First-principles data

Experimentally, bulk CdS (cubic, F-43m) has a band gap of 2.5 eV (298 K). Within HSE06@PBE, a (110) slab of zinc-blende CdS (F4̄3m, No. 216) (film thickness 16.8 Å) is found to have a computed band gap of 2.2 eV.